According to PBE, tetragonal HfO3Sr(100) surface (thickness t = 8.6 Å) has an E_vac − E_CBM of 2.29 eV.
At the PET-OMat-S (machine-learned potential) level, a neutral Pt-on-Fe antisite in FePt2Ni in P4/mmm (32-atom cell, from the pure elements) shows a defect formation enthalpy ΔHf of 0.71 eV.
At the LDA level, an isolated sheet of HfSe2 (hafnium selenide) shows an E_vac − E_CBM of 5.14 eV.
At the PBEsol level, Si substituting for P (next to 2 Al and 2 Ga) in Ga3Al5P8 in P3m1 (1 in 16) (remark: doubtful: the moment doesn't fit the electron count, so bands are partly filled on this k-mesh) shows a total spin magnetic moment of the cell of 0.555 μB and a largest local magnetic moment (spin contribution) of 0.081 μB.
In experiments on undoped C (diamond II, Fd-3m), the band gap is 5.47 eV. According to HSE06@PBE, Si substituting for C in C in Fd-3m (1 in 54) has a calculated largest energy gap near the Fermi level of 4.967 eV and a calculated E_LUMO − E_HOMO of 4.967 eV.
According to r²SCAN, ScTaO4 (scandium tantalum oxide) in Cmc21, no. 36 has an E_form of -3.36 eV/atom.
According to PBE, BaSrHf2O6 (barium strontium hafnium oxide) in I-42m, no. 121 (remark: doubtful: it includes the strain energy of another functional's geometry) has an E_form of -3.42 eV/atom.
According to PET-OMat-S (machine-learned potential), CoHf2Ni2PtSi4 in Cm, no. 8 has a GH of 71.22 GPa, a polycrystalline Young's modulus (Hill) of 188.4 GPa, a maximum phonon frequency at Γ (simulation cell) of 523.4 cm^-1 and an energy relative to the composition-weighted average of Hf2CoNi3Si4 and Hf2CoPt3Si4 in their Cm forms of -3.611 meV/atom.
At the PET-OMat-S (machine-learned potential) level, a neutral C interstitial in GeSi4C5 in I-4m2 (50-atom cell, from the pure elements) shows a defect formation enthalpy ΔHf of 5.36 eV.
At the HSE06@PBE level, an isolated sheet of ordered GaSe0.5S0.5 in P3m1, no. 156 (2L) (remark: doubtful) shows an E_vac − E_CBM of 3.81 eV.
According to LDA, ordered Rb0.5Na0.5F(110) surface in P4/mmm, no. 123 (thickness t = 10.6 Å) has an E_vac − E_CBM of 1.16 eV.
At the PBE level, a neutral palladium interstitial in Pd (supercell size: 27 atoms, reference: pure elements) (remark: doubtful) shows a defect formation enthalpy ΔHf of 5.77 eV.